Computed values

CdCu4S5 in No. 82, on the lattice of MnCu4S5; PBEsol+DMFT; max. long-lived d moment (PM state): 0.032 Bohr magnetons; max. instantaneous d moment: 0.545 Bohr magnetons; ratio of the quasiparticle effective mass to the band mass: 1.035
CrFe4Rh in No. 216, +2.25% biaxial strain in the (001) plane; PBEsol+DMFT; max. long-lived d moment (PM state): 1.938 Bohr magnetons; max. instantaneous d moment: 2.885 Bohr magnetons; ratio of the quasiparticle effective mass to the band mass: 3.165
Hf2FeN in P63/mmc; PBEsol+DMFT; max. long-lived d moment (PM state): 0.791 Bohr magnetons; max. instantaneous d moment: 1.925 Bohr magnetons; ratio of the quasiparticle effective mass to the band mass: 2.156
Ti2Cu3 in No. 139; PBEsol+DMFT; max. long-lived d moment (PM state): 0.383 Bohr magnetons; max. instantaneous d moment: 1.703 Bohr magnetons; ratio of the quasiparticle effective mass to the band mass: 1.374